[rev-vdW-DF2] Cu(P(CH3)3)Cp adsorbed on Cu(111): shortest bond between an Cu atom of the adsorbate and an Cu atom of the surface = 2.54 Å, copper–phosphorus bond length in the adsorbate = 2.25 Å, longest carbon-phosphorus bond length in the adsorbate = 1.84 Å, maximum C-C bond length within the adsorbate = 1.46 Å, copper–carbon bond length in the adsorbate = 2.05 Å